Calculated properties

Compound; Symmetry; Case; Functional; Result
monoclinic vanadium pentoxide; P2₁/m, no. 11; temperature: 300; Boltzmann equation in PET-MAD, on a structure that the potential relaxed and DFT didn't; phonon mean free path at 50% cumulative lattice thermal conductivity at 300 K (BTE, machine-learning potential) 7.4 nm
Cu2Pd2O3; I41/amd; temperature: 300; Boltzmann equation in PET-MAD, on a structure that the potential relaxed and DFT didn't; "phonon mean free path at 50% cumulative lattice thermal conductivity at 300 K (BTE, machine-learning potential) 36.6 nm; κ_lat (a axis, 300 K, MLIP-BTE) 14.78 W/(m K); lattice thermal conductivity along the b axis at 300 K from the Boltzmann transport equation with a machine-learning potential 14.78 W/(m K); MLIP-based BTE lattice thermal conductivity along c at 300 K 10.55 W/(m K)"
trigonal ZnCaSbCl; P3̄m1, no. 164; temperature: 300; Boltzmann equation in PET-MAD, on a structure that the potential relaxed and DFT didn't; phonon mean free path at 50% cumulative lattice thermal conductivity at 300 K (BTE, machine-learning potential) 30.0 nm
Sn3TeSe2; Pnma; temperature: 300; Boltzmann equation in PET-MAD, on a structure that the potential relaxed and DFT didn't; phonon mean free path at 50% cumulative lattice thermal conductivity at 300 K (BTE, machine-learning potential) 13.7 nm